Calculated properties

Calculations on gaseous LaO(OH) (name: hydroxooxolanthanum) with G0W0@ωB97X-D3(BJ)//ωB97X-D3(BJ) (remark: not checked against measurements) yield a binding energy of occupied level 1 (counted from the highest, with levels of like energy grouped) of 8.3 eV, a binding energy of occupied level 2 (counted from the highest, with levels of like energy grouped) of 8.9 eV, a binding energy of occupied level 3 (counted from the highest, with levels of like energy grouped) of 10.3 eV, a binding energy of occupied level 4 (counted from the highest, with levels of like energy grouped) of 14.3 eV, a binding energy of occupied level 5 (counted from the highest, with levels of like energy grouped) of 21.0 eV and a binding energy of occupied level 6 (counted from the highest, with levels of like energy grouped) of 24.5 eV.
With G0W0@ωB97X-D3(BJ)//ωB97X-D3(BJ), we obtain for gaseous BiCl2 (name: bismuth dichloride) (remark: not checked against measurements) a binding energy of occupied level 1 (counted from the highest, with levels of like energy grouped) of 8.4 eV, a binding energy of occupied level 2 (counted from the highest, with levels of like energy grouped) of 11.3 eV, a binding energy of occupied level 3 (counted from the highest, with levels of like energy grouped) of 11.7 eV, a binding energy of occupied level 4 (counted from the highest, with levels of like energy grouped) of 11.9 eV, a binding energy of occupied level 5 (counted from the highest, with levels of like energy grouped) of 12.5 eV and a binding energy of occupied level 6 (counted from the highest, with levels of like energy grouped) of 13.2 eV.
With G0W0@ωB97X-D3(BJ)//ωB97X-D3(BJ), we obtain for gaseous Al2Cl6 (name: aluminium trichloride dimer) a binding energy of occupied level 1 (counted from the highest, with levels of like energy grouped) of 12.2 eV.
Calculations on gaseous InCl2(NEtMe) (name: dichloro(ethylmethylamido)indium) with G0W0@ωB97X-D3(BJ)//ωB97X-D3(BJ) yield a binding energy of occupied level 1 (counted from the highest, with levels of like energy grouped) of 8.8 eV.